With r2SCAN meta-GGA, we obtain for Mg₇Zr₂ [P3̄1m, #162] an Im ε_inter at ħω = 3 eV of 9.8 and an Im ε_inter at ħω = 5 eV of 3.1.

Calculations on CaMg₄Au [Pmma, #51] with r2SCAN meta-GGA yield an Im ε_inter at ħω = 0.5 eV of 96, an Im ε_inter at ħω = 0.75 eV of 48, an Im ε_inter at ħω = 1 eV of 35, an Im ε_inter at ħω = 1.25 eV of 28, an Im ε_inter at ħω = 1.5 eV of 29 and an Im ε_inter at ħω = 2 eV of 14.

Calculations on Mo₂Ru₅GaB₂ [P4/mbm, #127] with r2SCAN meta-GGA yield an Im ε_inter at ħω = 0.5 eV of 49, an Im ε_inter at ħω = 0.75 eV of 27, an Im ε_inter at ħω = 1 eV of 30, an Im ε_inter at ħω = 1.25 eV of 40, an Im ε_inter at ħω = 1.5 eV of 43 and an Im ε_inter at ħω = 2 eV of 31.

Calculations on Sc₃HgO [Pm3̄m, #221] with r2SCAN meta-GGA yield an Im ε_inter at ħω = 0.5 eV of 0.82, an Im ε_inter at ħω = 0.75 eV of 3.8, an Im ε_inter at ħω = 1 eV of 15, an Im ε_inter at ħω = 1.25 eV of 17, an Im ε_inter at ħω = 1.5 eV of 19 and an Im ε_inter at ħω = 2 eV of 32.

Calculations on ordered SrMg₂Sn₁.₅Ge₀.₅ [P4̄m2, #115] with r2SCAN meta-GGA yield an Im ε_inter at ħω = 0.5 eV of 19, an Im ε_inter at ħω = 0.75 eV of 10, an Im ε_inter at ħω = 1 eV of 6.5, an Im ε_inter at ħω = 1.25 eV of 4.8, an Im ε_inter at ħω = 1.5 eV of 5.2 and an Im ε_inter at ħω = 2 eV of 12.

With r2SCAN meta-GGA, we obtain for Ba₂Pt₄In₃Ge [P4̄m2, #115] an Im ε_inter at ħω = 3 eV of 7.3 and an Im ε_inter at ħω = 5 eV of 6.2.

Calculations on LaIn [Cmcm, #63] with r2SCAN meta-GGA yield an Im ε_inter at ħω = 0.5 eV of 67, an Im ε_inter at ħω = 0.75 eV of 46, an Im ε_inter at ħω = 1 eV of 43, an Im ε_inter at ħω = 1.25 eV of 33, an Im ε_inter at ħω = 1.5 eV of 27 and an Im ε_inter at ħω = 2 eV of 23.

With r2SCAN meta-GGA, we obtain for BaLa₂Mg [P4mm, #99] an Im ε_inter at ħω = 3 eV of 6.1 and an Im ε_inter at ħω = 5 eV of 2.5.

Calculations on Y₅CuS₄ [C2/m, #12] with r2SCAN meta-GGA yield an Im ε_inter at ħω = 0.5 eV of 53, an Im ε_inter at ħω = 0.75 eV of 37, an Im ε_inter at ħω = 1 eV of 32, an Im ε_inter at ħω = 1.25 eV of 23, an Im ε_inter at ħω = 1.5 eV of 15 and an Im ε_inter at ħω = 2 eV of 8.3.

With r2SCAN meta-GGA, we obtain for Cu6Zn [R-3] an Im ε_inter at ħω = 3 eV of 5.0 and an Im ε_inter at ħω = 5 eV of 7.7.

Calculations on Y3Cu2Al4 [C2/m] with r2SCAN meta-GGA yield an Im ε_inter at ħω = 0.5 eV of 55, an Im ε_inter at ħω = 0.75 eV of 38, an Im ε_inter at ħω = 1 eV of 43, an Im ε_inter at ħω = 1.25 eV of 32, an Im ε_inter at ħω = 1.5 eV of 22 and an Im ε_inter at ħω = 2 eV of 12.

With r2SCAN meta-GGA, we obtain for MgBe₁₃ [Fm3̄c, #226] an Im ε_inter at ħω = 3 eV of 13 and an Im ε_inter at ħω = 5 eV of 9.5.

With r2SCAN meta-GGA, we obtain for Mg₄Ag [I4/m, #87] an Im ε_inter at ħω = 3 eV of 3.1 and an Im ε_inter at ħω = 5 eV of 0.68.

Calculations on In2Se [C2/m] with r²SCAN+rVV10 yield an Im ε_inter at ħω = 3 eV of 20 and an Im ε_inter at ħω = 5 eV of 4.6.

Calculations on Ca₂Ru₂Rh₃B₄ [Fmmm, #69] with r2SCAN meta-GGA yield an Im ε_inter at ħω = 0.5 eV of 58, an Im ε_inter at ħω = 0.75 eV of 32, an Im ε_inter at ħω = 1 eV of 21, an Im ε_inter at ħω = 1.25 eV of 19, an Im ε_inter at ħω = 1.5 eV of 21 and an Im ε_inter at ħω = 2 eV of 14.

With r2SCAN meta-GGA, we obtain for Y₂ScGe₂ [P4/mbm, #127] an Im ε_inter at ħω = 0.5 eV of 18, an Im ε_inter at ħω = 0.75 eV of 18, an Im ε_inter at ħω = 1 eV of 18, an Im ε_inter at ħω = 1.25 eV of 19, an Im ε_inter at ħω = 1.5 eV of 18 and an Im ε_inter at ħω = 2 eV of 16.

Calculations on Ti₃MoGa₄ [Pmn2₁, #31] with r2SCAN meta-GGA yield an Im ε_inter at ħω = 3 eV of 19 and an Im ε_inter at ħω = 5 eV of 11.

Calculations on Sc2AuZn [Pmmn] with r2SCAN meta-GGA yield an Im ε_inter at ħω = 3 eV of 12 and an Im ε_inter at ħω = 5 eV of 7.3.

Calculations on USbS [P4/nmm, #129] with r2SCAN meta-GGA yield an Im ε_inter at ħω = 0.5 eV of 23, an Im ε_inter at ħω = 0.75 eV of 19, an Im ε_inter at ħω = 1 eV of 33, an Im ε_inter at ħω = 1.25 eV of 16, an Im ε_inter at ħω = 1.5 eV of 8.5 and an Im ε_inter at ħω = 2 eV of 5.9.

With r2SCAN meta-GGA, we obtain for Sc3NiZn8 [R3m] an Im ε_inter at ħω = 0.5 eV of 76, an Im ε_inter at ħω = 0.75 eV of 63, an Im ε_inter at ħω = 1 eV of 47, an Im ε_inter at ħω = 1.25 eV of 34, an Im ε_inter at ħω = 1.5 eV of 30 and an Im ε_inter at ħω = 2 eV of 19.

Calculations on BaAg2In9 [P6/mmm] with r2SCAN meta-GGA yield an Im ε_inter at ħω = 0.5 eV of 114, an Im ε_inter at ħω = 0.75 eV of 82, an Im ε_inter at ħω = 1 eV of 68, an Im ε_inter at ħω = 1.25 eV of 52, an Im ε_inter at ħω = 1.5 eV of 36 and an Im ε_inter at ħω = 2 eV of 19.

With r2SCAN meta-GGA, we obtain for LaNiGa3 [I-4m2] an Im ε_inter at ħω = 0.5 eV of 51, an Im ε_inter at ħω = 0.75 eV of 32, an Im ε_inter at ħω = 1 eV of 19, an Im ε_inter at ħω = 1.25 eV of 18, an Im ε_inter at ħω = 1.5 eV of 17 and an Im ε_inter at ħω = 2 eV of 17.

With r2SCAN meta-GGA, we obtain for Sc6Ge2AsTe3 [C2/m] an Im ε_inter at ħω = 3 eV of 12 and an Im ε_inter at ħω = 5 eV of 8.3.

With r2SCAN meta-GGA, we obtain for NiPtAl2 [P4/mmm] an Im ε_inter at ħω = 0.5 eV of 46, an Im ε_inter at ħω = 0.75 eV of 12, an Im ε_inter at ħω = 1 eV of 5.1, an Im ε_inter at ħω = 1.25 eV of 4.1, an Im ε_inter at ħω = 1.5 eV of 4.6 and an Im ε_inter at ħω = 2 eV of 18.